[r²SCAN+rVV10] Mo4 cluster adsorbed on the clean (-111) surface of monoclinic HfO₂, lowest-energy isomer identified, without surface reaction (remark: this method missed its lab check; rests on an intact structure that is metastable against reacting with the surface): energy per atom to break the cluster up completely into isolated adatoms on the surface = 2.22 eV, binding energy of one atom to the rest of the adsorbed cluster, relative to an isolated adatom (positive if bound) = 3.16 eV
[DFT-PBEsol] a 5-atom Al cluster on bare β-Si3N4(0001), lowest form found, unreacted with the surface (remark: the same calculation in r2SCAN+rVV10 missed its lab check; the surface is metastable, as it has a lower form): energy per atom to break the cluster up completely into isolated adatoms on the surface = -0.38 eV, formation energy per atom with respect to bulk metal = -0.69 eV, Eb/n relative to isolated gas-phase atoms (positive = bound) = 4.50 eV, energy to split into supported clusters of 3 and 2 atoms = -0.31 eV
[DFT-PBEsol] Pt_6 supported on CH₃-passivated Si(111), every top-layer Si atom capped by a single CH₃, lowest-energy isomer identified, without surface reaction (remark: the same calculation in r2SCAN+rVV10 missed its lab check; a larger cell may hold a lower, longer shape; includes a reaction with the surface; rests on an intact structure that is metastable against reacting with the surface): energy per atom to break the cluster up completely into isolated adatoms on the surface = -0.65 eV, binding energy of one atom to the rest of the adsorbed cluster, relative to an isolated adatom (positive if bound) = -0.11 eV
[DFT-PBEsol] Mo4 cluster adsorbed on the bare (100) surface of distorted cubic TaN, lowest-energy isomer identified, without surface reaction (remark: the same calculation in r2SCAN+rVV10 missed its lab check; rests on an intact structure that is metastable against reacting with the surface; a soft, vacancy-free slab, unlike the real crystal): energy per atom to break the cluster up completely into isolated adatoms on the surface = 1.54 eV, binding energy of one atom to the rest of the adsorbed cluster, relative to an isolated adatom (positive if bound) = 2.65 eV, formation energy per atom with respect to bulk metal = 1.69 eV, Eb/n relative to isolated gas-phase atoms (positive = bound) = 5.43 eV, energy to split into supported clusters of 2 and 2 atoms = 2.58 eV
[r²SCAN+rVV10] 4-atom titanium cluster on the (111) surface of aluminum, lowest-energy isomer identified, without surface reaction (remark: this method missed its lab check): energy per atom to break the cluster up completely into isolated adatoms on the surface = 0.86 eV, binding energy of one atom to the rest of the adsorbed cluster, relative to an isolated adatom (positive if bound) = 0.92 eV, formation energy per atom with respect to bulk metal = 1.06 eV, Eb/n relative to isolated gas-phase atoms (positive = bound) = 3.81 eV, energy to split into supported clusters of 2 and 2 atoms = 1.66 eV
[r²SCAN+rVV10] a 6-atom Rh cluster on bare TaC(100), lowest form found, unreacted with the surface (remark: this method missed its lab check; a larger cell may hold a lower, longer shape): energy per atom to break the cluster up completely into isolated adatoms on the surface = 0.53 eV, binding energy of one atom to the rest of the adsorbed cluster, relative to an isolated adatom (positive if bound) = 0.71 eV, formation energy per atom with respect to bulk metal = 0.53 eV, Eb/n relative to isolated gas-phase atoms (positive = bound) = 5.25 eV, energy to split into supported clusters of 4 and 2 atoms = 0.66 eV, energy to split into supported clusters of 3 and 3 atoms = 0.53 eV
[rev-vdW-DF2] a 4-atom Al cluster on bare GaAs(110), lowest form found, unreacted with the surface (remark: the same calculation in r2SCAN+rVV10 missed its lab check; the flat form isn't level): energy per atom to break the cluster up completely into isolated adatoms on the surface = 0.57 eV, formation energy per atom with respect to bulk metal = 0.61 eV, Eb/n relative to isolated gas-phase atoms (positive = bound) = 2.74 eV, energy to split into supported clusters of 2 and 2 atoms = 1.19 eV
[r²SCAN+rVV10] a 4-atom Sb cluster on monolayer MoS2, lowest form found, unreacted with the surface (remark: this method missed its lab check): energy per atom to break the cluster up completely into isolated adatoms on the surface = 2.14 eV, binding energy of one atom to the rest of the adsorbed cluster, relative to an isolated adatom (positive if bound) = 3.55 eV, Eb/n relative to isolated gas-phase atoms (positive = bound) = 2.41 eV, energy to split into supported clusters of 2 and 2 atoms = 3.31 eV